Relaxed structures from a DFT study of these cases:
- rutile TiO2 with 1 B for Ti and 1 Ta for Ti in 16 formula units; lowest arrangement found, stress-free
- anatase TiO2 with 1 B for Ti and 1 Ta for Ti in 16 formula units; lowest arrangement found, stress-free
- α-PbO2-type TiO2 with 1 B for Ti and 1 Ta for Ti in 16 formula units; lowest arrangement found, stress-free

They can include metastable forms, forms that only their symmetry keeps from distorting, and reference structures, such as a clean host or a free molecule. Many lattices were held, and may come from another functional. Learned potentials proposed many of the starting structures, and made any amorphous part.

A crystal, started in the rutile structure (1 B, 32 O, 1 Ta and 14 Ti atoms), loosely relaxed in PBEsol with the lattice free:
48
Lattice="4.6403 4.597 5.8766 4.6398 4.596 -5.8755 -4.6402 4.5961 -5.8759" pbc="T T T"
O 0.928 8.253 -10.337
O 1.434 10.593 -8.872
O -1.386 7.755 -8.804
O 0.975 8.249 -7.367
Ti 2.319 11.42 -7.351
Ti 2.296 6.838 -7.335
O -3.199 5.958 -5.89
O 1.481 5.984 -5.891
O -1.39 7.762 -5.925
O 3.253 7.788 -5.882
Ti 4.572 9.08 -5.926
O 1.434 10.588 -5.855
Ti 0.017 4.572 -5.837
Ti 4.639 4.643 -5.837
O 5.653 8.359 -4.503
O 3.806 10.152 -4.463
O 1.011 3.771 -4.36
O 3.719 5.431 -4.418
O -0.821 5.554 -4.397
Ti -2.216 6.907 -4.405
O 0.918 8.245 -4.395
Ti 2.384 11.543 -4.433
Ti 2.252 6.896 -4.27
O 3.351 7.821 -3.173
O -1.385 3.192 -2.981
Ti -0.079 4.475 -2.954
O 1.445 10.553 -2.963
O 6.123 10.583 -2.967
Ti 4.643 4.601 -2.906
Ta 4.667 9.177 -2.95
O 1.343 6.121 -2.712
Ti 2.288 2.285 -1.474
O 0.907 3.662 -1.491
O 3.867 5.42 -1.491
O -0.93 5.47 -1.49
B 1.204 6.79 -1.489
O 0.858 8.128 -1.492
O 5.57 8.268 -1.464
O 3.76 10.082 -1.468
O 1.354 6.126 -0.268
Ti 4.639 4.606 -0.078
O 7.858 7.785 -0.039
O 3.378 7.863 0.191
Ti 2.313 6.936 1.271
O 3.724 5.443 1.437
O 3.212 3.196 2.939
Ti 4.636 4.652 2.867
O 3.811 5.482 4.386

A crystal, started in the rutile structure (TaTi14BO32), loosely relaxed in PBEsol with the lattice free:
{"group": "Cm", "cell": {"a": 13.027, "b": 11.747, "c": 9.19, "beta": 134.61}, "sites": [["B", "2a", 0.1285, 0.5, 0.3675], ["O", "2a", 0.093, 0.5, 0.4782], ["O", "2a", 0.0973, 0.5, 0.9976], ["O", "2a", 0.0987, 0, 0.0024], ["O", "2a", 0.1029, 0, 0.5048], ["O", "2a", 0.3994, 0, 0.9982], ["O", "2a", 0.4059, 0.5, 0.0046], ["O", "2a", 0.4102, 0, 0.5077], ["O", "2a", 0.4135, 0.5, 0.5076], ["O", "4b", 0.099, 0.2519, 0.4991], ["O", "4b", 0.1072, 0.2555, 0.0182], ["O", "4b", 0.1446, 0.3959, 0.3117], ["O", "4b", 0.1527, 0.128, 0.8075], ["O", "4b", 0.1548, 0.3751, 0.8039], ["O", "4b", 0.1566, 0.1278, 0.3085], ["O", "4b", 0.3468, 0.1236, 0.1965], ["O", "4b", 0.3498, 0.3773, 0.1975], ["O", "4b", 0.3502, 0.1273, 0.7], ["O", "4b", 0.3613, 0.3584, 0.7176], ["O", "4b", 0.4009, 0.25, 0.4958], ["O", "4b", 0.4092, 0.2478, 0.0146], ["Ta", "2a", 0.2489, 0, 0.4918], ["Ti", "2a", 0.2513, 0.5, 0.0035], ["Ti", "2a", 0.252, 0, 0.9995], ["Ti", "4b", 0.0004, 0.1241, 0.9987], ["Ti", "4b", 0.0064, 0.3685, 0.5122], ["Ti", "4b", 0.2506, 0.2665, 0.5059], ["Ti", "4b", 0.2601, 0.2481, 0.0142], ["Ti", "4b", 0.4973, 0.1266, 0.9903], ["Ti", "4b", 0.4985, 0.3792, 0.5065]]}

A crystal, started in the rutile structure (1 B, 32 O, 1 Ta and 14 Ti atoms), relaxed in PBEsol with the lattice free:
48
Lattice="4.5847 4.628 5.8688 4.5884 4.6279 -5.8717 -4.6054 4.6487 -5.8688" pbc="T T T"
O 0.905 8.36 -10.245
Ti 2.218 6.934 -7.39
O 0.951 8.372 -7.35
Ti -2.161 6.866 -7.346
O -3.175 6.025 -5.883
O 1.426 6.105 -5.875
O -1.352 7.849 -5.88
O 3.376 7.791 -5.876
Ti 0 9.281 -5.885
O 1.409 10.712 -5.874
O 3.2 12.501 -5.878
O 5.383 8.276 -4.651
O 0.926 3.783 -4.422
O 3.716 5.515 -4.432
O -0.882 5.552 -4.377
Ti -2.202 6.918 -4.389
Ti 2.263 7 -4.366
O 0.954 8.376 -4.407
Ti 2.338 11.584 -4.416
O 3.638 10.297 -4.211
Ti 4.569 9.259 -3.122
Ti 4.585 4.699 -2.965
O 5.949 6.098 -2.972
O 3.251 7.859 -2.979
O 6.041 10.641 -2.957
O -1.343 3.209 -2.916
O 3.138 3.306 -2.877
O 1.482 6.016 -2.933
Ta 0.011 4.627 -2.81
O -0.969 5.701 -1.663
Ti 6.893 6.967 -1.459
O 0.912 8.371 -1.519
O 5.507 8.405 -1.491
O 3.716 10.173 -1.503
O 3.743 5.552 -1.449
Ti 2.315 7.002 -1.406
O 0.787 3.659 -1.217
Ti 4.69 9.216 -0.061
B 0.129 3.49 0.011
O 1.481 6.158 -0.031
O 3.242 7.911 0
Ti 0.031 9.274 -0.002
O 3.729 5.543 1.427
Ti 2.258 6.928 1.392
O 3.14 3.308 2.859
Ti 4.585 4.711 2.947
O 5.943 6.107 2.951
O 3.703 5.512 4.41

A crystal, started in the rutile structure (1 B, 32 O, 1 Ta and 14 Ti atoms), relaxed in r2SCAN+rVV10 with the lattice free:
48
Lattice="4.5773 4.6166 5.886 4.5807 4.6173 -5.8892 -4.5969 4.6369 -5.8866" pbc="T T T"
O 0.901 8.34 -10.276
Ti -2.16 6.851 -7.367
Ti 2.227 6.905 -7.411
O 0.95 8.353 -7.375
O -3.157 6.001 -5.9
O 1.422 6.091 -5.893
O -1.346 7.83 -5.898
O 3.368 7.793 -5.894
Ti 0.013 9.253 -5.902
O 1.407 10.685 -5.893
O 3.194 12.476 -5.897
O 5.374 8.259 -4.673
O 0.922 3.77 -4.433
O -0.877 5.543 -4.385
O 3.709 5.511 -4.446
Ti -2.202 6.903 -4.409
Ti 2.277 6.971 -4.381
O 0.953 8.357 -4.419
Ti 2.333 11.556 -4.431
O 3.636 10.27 -4.24
Ti 4.555 9.243 -3.133
Ti 4.578 4.681 -2.97
O 5.941 6.085 -2.981
O 3.244 7.841 -2.987
O 6.03 10.611 -2.967
O -1.343 3.202 -2.926
O 3.131 3.303 -2.888
O 1.478 5.999 -2.94
Ta 0.005 4.618 -2.813
O -0.964 5.683 -1.654
O 3.736 5.543 -1.454
Ti 6.878 6.953 -1.47
O 0.908 8.35 -1.523
O 5.496 8.382 -1.491
O 3.713 10.152 -1.512
Ti 2.314 6.97 -1.41
O 0.786 3.65 -1.216
Ti 4.679 9.19 -0.056
B 0.124 3.504 0.01
O 1.472 6.137 -0.031
O 3.23 7.894 0
Ti 0.033 9.238 -0.005
O 3.723 5.533 1.431
Ti 2.256 6.9 1.395
O 3.133 3.303 2.87
Ti 4.581 4.692 2.95
O 5.935 6.093 2.96
O 3.698 5.507 4.423

A crystal, started in the rutile structure (1 B, 32 O, 1 Ta and 14 Ti atoms), relaxed in LDA with the lattice free:
48
Lattice="4.5449 4.5836 5.8276 4.5486 4.5873 -5.8334 -4.5601 4.6026 -5.8306" pbc="T T T"
O 0.898 8.281 -10.176
Ti -2.15 6.811 -7.299
Ti 2.222 6.852 -7.34
O 0.947 8.297 -7.309
O -3.144 5.969 -5.843
O 1.406 6.053 -5.834
O 3.348 7.73 -5.839
O -1.334 7.778 -5.842
Ti 0.023 9.182 -5.847
O 1.399 10.609 -5.839
O 3.179 12.389 -5.844
O 5.342 8.201 -4.618
O 0.923 3.746 -4.401
O -0.873 5.501 -4.352
O 3.679 5.477 -4.407
Ti -2.187 6.858 -4.367
O 0.951 8.301 -4.375
Ti 2.32 11.474 -4.393
Ti 2.272 6.915 -4.339
O 3.613 10.203 -4.191
Ti 4.537 9.174 -3.092
O 5.896 6.045 -2.955
O 3.225 7.787 -2.957
O -1.333 3.173 -2.901
O 3.107 3.288 -2.86
Ti 4.55 4.646 -2.941
O 1.474 5.957 -2.916
O 5.988 10.533 -2.938
Ta 0.019 4.578 -2.794
O -0.957 5.647 -1.649
Ti 6.826 6.909 -1.457
O 0.908 8.292 -1.513
O 5.46 8.328 -1.484
O 3.682 10.079 -1.499
O 3.708 5.508 -1.44
Ti 2.309 6.918 -1.4
O 0.791 3.621 -1.206
Ti 4.637 9.139 -0.06
B 0.132 3.466 0.013
O 1.46 6.088 -0.037
O 3.211 7.837 0.003
Ti 0.038 9.167 -0.009
O 3.692 5.495 1.414
Ti 2.244 6.845 1.381
O 3.113 3.284 2.842
Ti 4.551 4.653 2.916
O 5.886 6.056 2.928
O 3.667 5.469 4.383

A crystal, started in the columbite structure (1 B, 32 O, 1 Ta and 14 Ti atoms), loosely relaxed in PBEsol with the lattice free:
48
Lattice="4.5347 5.5543 0.0567 4.4968 -5.5227 0.0122 -0.0744 -0.0396 -9.7475" pbc="T T T"
O 3.168 -3.467 -9.356
O 3.332 1.955 -9.37
O 3.422 -0.714 -9.32
O 7.763 -0.711 -9.097
Ti 4.404 -4.56 -8.461
Ti 2.188 -1.85 -8.541
Ti 4.56 0.908 -8.503
B 7.016 -1.096 -7.962
O 0.982 -0.699 -7.701
O 5.706 -0.69 -7.715
O 5.62 -3.545 -7.645
O 5.699 2.096 -7.637
O 3.162 3.597 -7.013
O 3.262 -2.13 -6.922
O 3.492 0.62 -6.915
O 7.93 0.647 -6.817
Ti 2.191 1.8 -6.174
Ti 4.458 -0.989 -6.093
Ti 6.726 1.823 -5.986
Ti 4.536 4.563 -6.025
O 5.695 -2.146 -5.28
O 1.014 0.598 -5.286
O 5.529 0.623 -5.253
O 5.714 3.405 -5.212
O 3.25 -3.459 -4.455
O 3.447 -0.697 -4.499
O 3.289 2.108 -4.53
O 7.962 -0.669 -4.417
Ti 6.714 -1.83 -3.684
Ti 4.477 0.969 -3.657
Ti 4.476 -4.619 -3.638
Ti 2.211 -1.806 -3.6
O 5.718 -3.489 -2.877
O 5.514 -0.685 -2.859
O 0.945 -0.724 -2.772
O 5.707 2.101 -2.804
O 3.43 0.644 -2.086
O 3.226 -2.122 -2.042
O 3.257 3.41 -2.003
O 7.965 0.642 -1.944
Ti 4.511 -0.955 -1.197
Ti 6.758 1.833 -1.184
Ta 2.221 1.843 -1.079
Ti 4.397 4.55 -1.063
O 5.595 -2.203 -0.535
O 0.959 0.565 -0.363
O 5.563 0.615 -0.419
O 5.693 3.435 -0.326

A crystal, started in the columbite structure (1 B, 32 O, 1 Ta and 14 Ti atoms), loosely relaxed in PBEsol with the lattice free:
48
Lattice="4.5769 5.4873 0.0124 4.5843 -5.4934 0.0133 -0.0277 0.0008 -9.7627" pbc="T T T"
O 3.549 -0.67 -9.345
O 8.122 -0.695 -9.311
O 3.299 2.051 -9.333
O 3.444 -3.379 -9.169
Ti 2.394 -1.965 -8.657
Ti 4.6 -4.588 -8.568
Ti 6.837 -1.827 -8.545
Ti 4.538 0.945 -8.46
O 5.845 -3.444 -7.673
O 1.093 -0.741 -7.726
O 5.613 -0.677 -7.718
O 5.817 2.044 -7.658
O 3.314 -2.114 -6.873
O 3.542 0.616 -6.882
O 8.148 0.59 -6.863
O 3.327 3.337 -6.918
Ti 4.565 -1.022 -6.084
Ti 6.906 1.733 -6.061
Ti 2.25 1.757 -6.083
Ta 4.657 4.448 -6.099
O 1.069 0.581 -5.275
O 5.832 -2.146 -5.249
O 5.643 0.607 -5.245
O 5.846 3.292 -5.174
O 8.12 -0.701 -4.462
O 3.357 2.057 -4.474
O 3.32 -3.452 -4.43
O 3.566 -0.684 -4.448
Ti 4.573 0.906 -3.684
Ti 4.571 -4.578 -3.563
Ti 6.86 -1.825 -3.61
Ti 2.402 -1.869 -3.51
O 5.851 -3.423 -2.808
O 1.093 -0.71 -2.845
O 5.672 -0.658 -2.827
O 5.766 2.027 -2.574
O 3.484 -2.036 -2.065
O 8.211 0.536 -2.058
O 3.524 0.627 -2.054
O 3.326 3.344 -2.019
Ti 4.483 4.648 -1.282
Ti 4.626 -0.947 -1.208
Ti 2.319 1.756 -1.223
B 5.764 1.977 -1.178
O 5.56 0.807 -0.473
O 5.82 3.188 -0.476
O 5.865 -2.093 -0.369
O 1.092 0.585 -0.392

A crystal, started in the columbite structure (1 B, 32 O, 1 Ta and 14 Ti atoms), loosely relaxed in PBEsol with the lattice free:
48
Lattice="4.579 5.4929 -0.0035 4.5826 -5.4959 -0.0036 0.0076 -0.0002 -9.7558" pbc="T T T"
O 3.287 -3.374 -9.472
O 8.033 -0.813 -9.44
O 3.61 -0.688 -9.394
O 3.407 2.019 -9.413
Ti 2.434 -1.99 -8.72
Ti 6.888 -1.874 -8.558
Ti 4.618 0.867 -8.61
B 1.167 0.67 -8.533
O 5.957 -3.651 -7.838
O 1.129 -0.546 -7.84
O 5.834 2.079 -7.759
O 5.653 -0.735 -7.728
O 3.376 -2.148 -6.954
O 3.609 0.597 -6.936
O 3.376 3.32 -6.945
O 8.095 0.509 -6.807
Ti 4.583 4.546 -6.223
Ti 4.614 -1.012 -6.101
Ti 2.375 1.703 -6.076
Ta 6.928 1.761 -6.135
O 5.88 -2.16 -5.33
O 1.094 0.611 -5.282
O 5.636 0.595 -5.277
O 5.858 3.41 -5.307
O 3.383 -3.44 -4.475
O 3.562 -0.701 -4.51
O 8.184 -0.734 -4.497
O 3.367 2.04 -4.487
Ti 4.655 -4.605 -3.66
Ti 2.275 -1.771 -3.653
Ti 6.936 -1.823 -3.708
Ti 4.621 0.913 -3.627
O 5.668 -0.692 -2.869
O 5.843 2.076 -2.897
O 5.865 -3.448 -2.848
O 1.082 -0.648 -2.809
O 3.366 -2.128 -2.097
O 3.558 0.598 -2.06
O 3.351 3.34 -2.06
O 8.186 0.606 -2.048
Ti 4.638 -1.049 -1.261
Ti 2.335 1.762 -1.255
Ti 6.915 1.749 -1.235
Ti 4.507 4.529 -1.15
O 5.82 3.373 -0.465
O 5.837 -2.184 -0.435
O 5.659 0.586 -0.438
O 1.152 0.626 -0.174

A crystal, started in the columbite structure (1 B, 32 O, 1 Ta and 14 Ti atoms), loosely relaxed in PBEsol with the lattice free:
48
Lattice="4.5777 5.4884 -0.0069 4.5808 -5.491 0.0019 0.0054 0.0077 -9.7673" pbc="T T T"
O 3.541 -0.687 -9.356
O 8.155 -0.668 -9.38
O 3.342 -3.399 -9.319
O 3.377 2 -9.344
Ti 2.226 -1.775 -8.567
Ti 4.607 -4.574 -8.548
Ti 6.882 -1.804 -8.516
Ti 4.669 0.849 -8.419
O 5.743 -0.595 -7.912
O 5.828 -3.399 -7.726
O 1.025 -0.661 -7.708
O 5.855 2.11 -7.7
O 8.152 0.677 -6.915
O 3.352 3.368 -6.908
O 3.26 -1.901 -6.799
O 3.511 0.487 -6.807
B 3.462 -0.723 -6.119
Ti 6.952 1.824 -6.089
Ti 2.127 1.963 -6.043
Ti 4.554 4.528 -6.043
O 1.029 0.628 -5.265
O 5.901 -2.183 -5.178
O 5.789 0.715 -5.241
O 5.806 3.402 -5.22
O 3.487 -0.674 -4.711
O 8.121 -0.674 -4.458
O 3.367 2.065 -4.467
O 3.375 -3.375 -4.446
Ti 6.866 -1.85 -3.665
Ta 4.664 0.884 -3.725
Ti 4.617 -4.51 -3.631
Ti 2.278 -1.82 -3.608
O 5.859 -3.443 -2.793
O 1.066 -0.672 -2.827
O 5.591 -0.701 -2.848
O 5.853 2.094 -2.821
O 3.532 0.575 -2.081
O 3.354 -2.118 -2.031
O 8.117 0.62 -2.029
O 3.376 3.339 -2.015
Ti 4.547 4.511 -1.224
Ti 4.58 -1.015 -1.145
Ti 2.364 1.744 -1.135
Ti 6.899 1.74 -1.141
O 5.861 -2.139 -0.412
O 1.064 0.623 -0.373
O 5.607 0.649 -0.422
O 5.845 3.375 -0.399

A crystal, started in the columbite structure (1 B, 32 O, 1 Ta and 14 Ti atoms), loosely relaxed in PBEsol with the lattice free:
48
Lattice="4.5796 5.4923 -0.0114 4.5759 -5.4892 -0.0051 0.0178 0.0057 -9.7611" pbc="T T T"
O 3.576 -0.583 -9.418
O 8.141 -0.604 -9.403
O 3.38 2.122 -9.38
O 3.416 -3.331 -9.346
Ti 6.887 -1.732 -8.557
Ti 4.625 -4.529 -8.534
Ti 2.436 -1.698 -8.467
Ti 4.595 0.997 -8.509
O 5.639 -0.646 -7.757
O 5.885 2.132 -7.768
O 5.874 -3.368 -7.737
O 1.085 -0.609 -7.728
O 8.179 0.679 -6.964
O 3.407 -1.985 -6.912
O 3.565 0.701 -6.932
O 3.363 3.412 -6.916
Ti 2.296 1.824 -6.139
Ti 6.887 1.828 -6.125
Ti 4.59 4.576 -6.138
Ti 4.712 -0.821 -5.994
O 5.768 0.619 -5.473
O 5.883 -2.082 -5.273
O 1.066 0.683 -5.299
O 5.863 3.43 -5.327
O 3.386 -3.342 -4.497
O 8.173 -0.655 -4.505
O 3.541 -0.462 -4.376
O 3.288 1.923 -4.378
Ti 4.618 -4.498 -3.705
Ti 2.184 -1.885 -3.656
B 3.495 0.753 -3.676
Ti 6.932 -1.777 -3.633
O 1.067 -0.616 -2.852
O 5.824 -3.388 -2.819
O 5.784 -0.714 -2.762
O 5.908 2.219 -2.824
O 3.496 0.699 -2.28
O 8.161 0.659 -2.075
O 3.398 -2.057 -2.041
O 3.405 3.392 -2.028
Ti 4.662 -0.917 -1.312
Ta 6.88 1.833 -1.257
Ti 2.296 1.822 -1.199
Ti 4.632 4.53 -1.232
O 5.861 -2.085 -0.415
O 1.081 0.671 -0.408
O 5.605 0.673 -0.419
O 5.877 3.436 -0.39

A crystal, started in the columbite structure (1 B, 32 O, 1 Ta and 14 Ti atoms), loosely relaxed in PBEsol with the lattice free:
48
Lattice="4.5827 5.4922 0.0025 4.5823 -5.4918 0.0032 -0.0061 0.0006 -9.7632" pbc="T T T"
O 3.594 -0.675 -9.38
O 3.377 2.134 -9.387
O 3.273 -3.587 -9.278
O 8.119 -0.476 -9.269
Ti 2.309 -1.797 -8.589
B 8.065 0.734 -8.568
Ti 4.611 0.975 -8.603
Ti 6.822 -1.992 -8.486
O 5.662 -0.617 -7.75
O 1.204 -0.74 -7.675
O 5.817 2.077 -7.709
O 5.939 -3.29 -7.62
O 8.075 0.69 -7.173
O 3.382 -2.135 -6.948
O 3.586 0.649 -6.937
O 3.419 3.428 -6.921
Ti 4.69 4.58 -6.205
Ta 4.637 -0.977 -6.116
Ti 2.343 1.821 -6.128
Ti 6.87 1.817 -6.094
O 1.066 0.677 -5.322
O 5.666 0.651 -5.291
O 5.882 3.395 -5.301
O 5.907 -2.08 -5.24
O 3.385 -3.383 -4.537
O 3.55 -0.623 -4.495
O 8.167 -0.599 -4.543
O 3.407 2.131 -4.464
Ti 4.637 -4.509 -3.711
Ti 2.27 -1.782 -3.643
Ti 7.035 -1.727 -3.6
Ti 4.571 0.981 -3.62
O 5.881 -3.383 -2.876
O 1.057 -0.663 -2.883
O 5.668 -0.639 -2.851
O 5.881 2.11 -2.863
O 3.596 0.66 -2.061
O 8.157 0.677 -2.076
O 3.358 -2.107 -2.033
O 3.41 3.483 -2.037
Ti 4.632 -0.961 -1.253
Ti 6.911 1.771 -1.282
Ti 2.274 1.812 -1.243
Ti 4.681 4.659 -1.12
O 1.18 0.595 -0.587
O 5.867 -2.095 -0.416
O 5.645 0.657 -0.432
O 5.864 3.386 -0.412

A crystal, started in the columbite structure (1 B, 32 O, 1 Ta and 14 Ti atoms), loosely relaxed in PBEsol with the lattice free:
48
Lattice="4.5884 5.4971 0.0024 4.5776 -5.4882 -0.0051 0.003 -0.0068 -9.7655" pbc="T T T"
O 8.079 -0.686 -9.589
O 3.408 -3.433 -9.355
O 3.545 -0.656 -9.333
O 3.413 2.108 -9.324
Ti 4.686 -4.569 -8.633
Ti 2.271 -1.86 -8.532
Ti 6.925 -1.804 -8.458
Ti 4.621 0.995 -8.46
O 5.881 -3.391 -7.715
O 1.047 -0.678 -7.733
O 5.667 -0.662 -7.716
O 5.885 2.072 -7.675
O 8.163 0.598 -6.973
O 3.394 -2.147 -6.891
O 3.565 0.627 -6.896
O 3.39 3.382 -6.913
Ti 4.572 -0.981 -6.094
Ti 7.034 1.734 -6.052
Ti 2.276 1.758 -6.077
Ti 4.642 4.538 -6.095
O 5.876 -2.105 -5.278
O 5.675 0.638 -5.275
O 1.053 0.66 -5.292
O 5.879 3.378 -5.305
O 3.395 -3.499 -4.467
O 3.602 -0.673 -4.487
O 8.152 -0.68 -4.487
O 3.353 2.102 -4.441
Ti 2.272 -1.819 -3.689
Ti 6.918 -1.805 -3.719
Ti 4.654 0.954 -3.726
Ti 4.681 -4.64 -3.516
O 1.181 -0.605 -3.022
O 5.865 -3.387 -2.799
O 5.652 -0.653 -2.844
O 5.855 2.081 -2.84
O 3.366 -2.155 -2.054
O 3.595 0.669 -2.034
O 8.125 0.483 -1.92
O 3.288 3.587 -1.918
Ta 4.579 -0.946 -1.196
B 8.078 -0.73 -1.221
Ti 2.357 1.809 -1.173
Ti 6.765 1.954 -1.121
O 5.631 0.636 -0.371
O 5.845 -2.093 -0.343
O 1.207 0.747 -0.318
O 5.94 3.318 -0.306

A crystal, started in the columbite structure (1 B, 32 O, 1 Ta and 14 Ti atoms), relaxed in PBEsol with the lattice free:
48
Lattice="4.5837 5.4989 0.0001 4.5742 -5.491 0.014 -0.0152 0.0125 -9.7589" pbc="T T T"
O 3.464 -0.591 -9.362
O 3.268 -3.421 -9.347
O 8.159 -0.829 -9.221
O 3.326 2.288 -9.242
Ti 4.468 -4.552 -8.457
Ti 2.274 -1.792 -8.528
B 3.387 3.503 -8.524
Ti 4.695 0.756 -8.424
O 1.041 -0.671 -7.673
O 5.815 2.113 -7.706
O 5.669 -3.511 -7.632
O 5.521 -0.592 -7.621
O 3.382 3.427 -7.138
O 3.295 -2.099 -6.91
O 8.043 0.628 -6.871
O 3.477 0.67 -6.889
Ti 2.19 1.821 -6.184
Ti 4.527 -0.939 -6.114
Ti 6.81 1.792 -6.096
Ti 4.602 4.554 -6.068
O 5.821 -2.075 -5.291
O 1.003 0.642 -5.272
O 5.793 3.403 -5.262
O 5.589 0.677 -5.241
O 3.306 -3.382 -4.464
O 8.088 -0.625 -4.465
O 3.305 2.145 -4.518
O 3.489 -0.618 -4.447
Ti 4.527 -4.529 -3.654
Ti 6.813 -1.754 -3.702
Ti 4.518 1.024 -3.681
Ti 2.313 -1.782 -3.644
O 5.587 -0.643 -2.854
O 5.81 -3.418 -2.839
O 1.014 -0.654 -2.828
O 5.789 2.101 -2.822
O 3.284 -2.083 -2.044
O 8.106 0.645 -1.997
O 3.493 0.725 -2.035
O 3.304 3.419 -2.046
Ti 4.592 4.52 -1.269
Ti 4.559 -0.918 -1.22
Ti 6.83 1.795 -1.222
Ta 2.211 1.881 -1.115
O 5.679 -2.122 -0.539
O 0.995 0.612 -0.366
O 5.596 0.66 -0.398
O 5.824 3.408 -0.398

A crystal, started in the columbite structure (1 B, 32 O, 1 Ta and 14 Ti atoms), loosely relaxed in r2SCAN+rVV10 with the lattice free:
48
Lattice="4.5802 5.4991 0.0011 4.5682 -5.4891 0.0135 -0.0156 0.0112 -9.7647" pbc="T T T"
O 3.266 -3.417 -9.355
O 3.457 -0.587 -9.37
O 8.135 -0.83 -9.229
O 3.328 2.287 -9.246
Ti 4.464 -4.547 -8.46
Ti 2.275 -1.789 -8.534
B 3.374 3.503 -8.532
Ti 4.696 0.76 -8.432
O 1.039 -0.666 -7.679
O 5.805 2.118 -7.704
O 5.66 -3.497 -7.643
O 5.521 -0.589 -7.627
O 3.375 3.425 -7.149
O 3.293 -2.102 -6.917
O 8.032 0.627 -6.876
O 3.47 0.665 -6.898
Ti 2.19 1.82 -6.195
Ti 4.528 -0.942 -6.12
Ti 6.804 1.792 -6.095
Ti 4.596 4.55 -6.074
O 5.811 -2.08 -5.29
O 1.006 0.638 -5.275
O 5.783 3.401 -5.262
O 5.586 0.672 -5.241
O 3.307 -3.376 -4.469
O 3.482 -0.614 -4.452
O 8.076 -0.62 -4.471
O 3.307 2.15 -4.526
Ti 4.525 -4.526 -3.658
Ti 6.807 -1.753 -3.704
Ti 4.511 1.025 -3.682
Ti 2.308 -1.777 -3.646
O 5.585 -0.639 -2.851
O 5.801 -3.411 -2.835
O 1.015 -0.649 -2.826
O 5.78 2.107 -2.823
O 3.285 -2.088 -2.047
O 8.094 0.643 -2
O 3.486 0.721 -2.033
O 3.304 3.413 -2.045
Ti 4.584 4.518 -1.263
Ti 4.559 -0.926 -1.22
Ti 6.823 1.795 -1.223
Ta 2.209 1.879 -1.111
O 5.672 -2.128 -0.523
O 0.997 0.61 -0.363
O 5.597 0.652 -0.397
O 5.812 3.404 -0.395

A crystal, started in the columbite structure (1 B, 32 O, 1 Ta and 14 Ti atoms), loosely relaxed in LDA with the lattice free:
48
Lattice="4.5468 5.4475 0.0033 4.5324 -5.4356 0.0119 -0.0162 0.0078 -9.6892" pbc="T T T"
O 3.237 -3.385 -9.281
O 3.427 -0.577 -9.3
O 8.079 -0.818 -9.151
O 3.304 2.258 -9.167
Ti 2.248 -1.78 -8.468
B 3.347 3.467 -8.455
Ti 4.429 -4.51 -8.396
Ti 4.655 0.745 -8.371
O 5.761 2.098 -7.653
O 5.622 -3.467 -7.582
O 1.024 -0.664 -7.62
O 5.485 -0.597 -7.574
O 3.344 3.391 -7.076
O 3.263 -2.084 -6.862
O 7.974 0.618 -6.816
O 3.452 0.658 -6.841
Ti 4.493 -0.928 -6.075
Ti 2.179 1.81 -6.138
Ti 6.752 1.785 -6.051
Ti 4.554 4.516 -6.019
O 5.768 -2.06 -5.25
O 0.996 0.633 -5.235
O 5.543 0.662 -5.208
O 5.743 3.367 -5.222
O 3.278 2.124 -4.487
O 3.275 -3.349 -4.436
O 3.461 -0.612 -4.419
O 8.019 -0.616 -4.427
Ti 6.754 -1.748 -3.672
Ti 4.486 1.002 -3.656
Ti 4.492 -4.489 -3.63
Ti 2.289 -1.77 -3.624
O 5.761 -3.38 -2.818
O 1.005 -0.645 -2.809
O 5.538 -0.633 -2.834
O 5.742 2.085 -2.805
O 3.256 -2.066 -2.028
O 8.038 0.64 -1.979
O 3.466 0.711 -2.024
O 3.277 3.381 -2.028
Ti 4.546 4.485 -1.254
Ti 4.516 -0.902 -1.211
Ti 6.775 1.792 -1.213
Ta 2.197 1.858 -1.096
O 5.635 -2.098 -0.525
O 0.977 0.599 -0.359
O 5.547 0.656 -0.399
O 5.773 3.378 -0.394
